Crystal; Space group; Theory; G [GPa]; Elastic modulus [GPa]; Poisson ratio; Density [g cm⁻³]; Incompressibility K [GPa]; Elastic anisotropy index Aᵁ; lab value
MgCo4Sn6; I-42m; DFT-r2SCAN; 60.4; 153; 0.27; 7.99; 111; 0.34; -
LuAlO3; No. 194; DFT-r2SCAN; 99.0; 255; 0.29; 7.35; 199; 0.56; LuAlO3 (Pnma): density = 8.4 g/cm³ (298 K, Ce-activated)